Simulation summary

Calculations on the bond-breaking step that turns adsorbed CH3NH2 into adsorbed CH3NH plus hydrogen adatom on Hf/N-terminated HfN(100) with optB88-vdW//rev-vdW-DF2 (remark: the same calculation in rev-vdW-DF2 missed its lab check; the program warned about an electronic state; the barrier may be too low, as DFT didn't follow the whole path) yield an activation barrier from the adsorbed reactant of 1.11 eV and an energy of the transition state relative to the gas-phase reactant of -0.17 eV.

With HSE06, we obtain for defect complex V_O + 2 H near the heterointerface of an amorphous Al2O3 film on amorphous InGaZn4O7 (0.7 Å into the amorphous Al2O3 from interface 1) (remark: one site in one model; a metastable level; this method missed its lab check) a transition level above valence band of amorphous InGaZn4O7 (+1/0) of 0.29 eV.

With ωB97M-V/SMD//B3LYP-D4, we obtain for the second intermediate in the aqueous cleavage of the Si-F bond of Si(OSiH3)3-F (a cluster model of fluorinated SiO2) by water (helped by NH3) (3 further explicit waters, etchant at 1 mol/L, associative path; at this point: adduct) a Si-F Wiberg bond order (bond to the leaving group) of 0.43, an intrinsic atomic orbital charge on the central Si of 1.89 e and an intrinsic atomic orbital charge on the leaving F of -0.62 e.

Calculations on adsorbed NH on Ni(111) with rev-vdW-DF2 yield a net Bader charge on the adsorbate of -0.61 e, a work function change on adsorption (one adsorbate per 0.85 nm²) of -0.34 eV and a highest harmonic wavenumber of the adsorbate of 3368 cm-1.

Calculations on a freestanding (110)-oriented monoclinic ZrO2 (P21/c) thin film with a thickness of 8 cation layers (with 1 × (3 O replaced by 2 N) on each face per 39 Å² cell) with r2SCAN+rVV10 (remark: not checked against measurements) yield a surface energy (mean of both faces, relative to the crystal and free NH3 and H2O at 0 K) of 3.79 J/m², an energy relative to the bulk monoclinic (P21/c) phase and free NH3 and H2O at 0 K of 1140.3 meV per cation, an energy change from the bare film (per 3 O replaced by 2 N, taking up NH3 and giving off H2O, negative if favorable) of 5.006 eV, a magnitude of the difference between its faces' vacuum levels of 0.01 eV and a change in ionisation energy from the bare film (from the bulk band edge, mean of both faces) of -0.19 eV.

With transition-state theory on rev-vdW-DF2//r2SCAN+rVV10, we obtain for the reaction GaCH3(g) + H* → GaH(CH3)* (insertion in a surface bond) at a surface P atom on H-passivated In0.5Ga0.5P(001) with a 2×2 reconstruction (one H on each dimer, 1.28 nm² cell) (remark: not checked against measurements; one random arrangement of the alloy) a log10 of the rate of crossing the barrier in s⁻¹ (from the gas at 1 Torr, per free site, 400 °C) of 3.4, a log10 of the rate of crossing the barrier in s⁻¹ (from the gas at 1 Torr, per free site, 550 °C) of 3.2, a log10 of the rate of crossing the barrier in s⁻¹ (from the gas at 1 Torr, per free site, 700 °C) of 3.2, a log10 of the rate constant of crossing the barrier in s⁻¹ (from the adsorbed state, 400 °C) of 8.7, a log10 of the rate constant of crossing the barrier in s⁻¹ (from the adsorbed state, 550 °C) of 9.4 and a log10 of the rate constant of crossing the barrier in s⁻¹ (from the adsorbed state, 700 °C) of 9.8.

Calculations on the reaction CH2C(O)O* + O* → CHC(O)O* + OH* on the Rh(111) surface with harmonic transition-state theory on rev-vdW-DF2 (remark: this method missed its lab check on barriers) yield a log10 of the forward rate constant in s⁻¹ (200 °C, per site at unit coverages) of -3.4, a log10 of the forward rate constant in s⁻¹ (300 °C, per site at unit coverages) of -0.5, a log10 of the forward rate constant in s⁻¹ (400 °C, per site at unit coverages) of 1.6 and a log10 of the backward rate constant in s⁻¹ (300 °C, per site at unit coverages) of 3.0.

With ωB97X-D3(BJ), we obtain for gaseous SeI4⁺ (doublet, rearranged, cation of: selenium tetraiodide) a Hirshfeld charge on the Se atom of 0.25 e, a least positive Hirshfeld charge on one I atom of 0.14 e, a most positive Hirshfeld charge on one I atom of 0.21 e, a Hirshfeld spin population on the Se atom of 0.51, a lowest Hirshfeld spin population on one I atom of 0.01 and a highest Hirshfeld spin population on one I atom of 0.28.